## PtI2 [P21/c]
HSE results
theoretical band gap: 1.5 eV

## Mo5Ge3C [P63/mcm]
r²SCAN results
theoretical band gap: 0.0 eV